Calculated properties

formula & space group & system & method & electronic DOS in a window of about ±0.4 eV centered on the Fermi energy [states/eV per atom] \\
\hline
Al2 B3 Ga1 N6 & P3m1 & at p = 2 GPa & rev-vdW-DF2 & 0.043 \\